Calculated properties

1. amorphous Ta40Zr40Ge20 oxide: r²SCAN+rVV10 (remark: a learned potential made the glass) vibrational specific heat (harmonic, T = 100 K) 0.153 J/(g K), vibrational specific heat (harmonic, T = 150 K) 0.231 J/(g K), vibrational specific heat (harmonic, T = 200 K) 0.291 J/(g K), vibrational specific heat (harmonic, T = 250 K) 0.336 J/(g K), vibrational specific heat (harmonic, T = 300 K) 0.371 J/(g K), vibrational specific heat (harmonic, T = 400 K) 0.416 J/(g K)
2. non-crystalline FeSiB (atomic ratio Fe:Si:B = 79:7:14): r²SCAN (remark: a learned potential made the glass) vibrational specific heat (harmonic, T = 500 K) 0.496 J/(g K), vibrational specific heat (harmonic, T = 600 K) 0.504 J/(g K)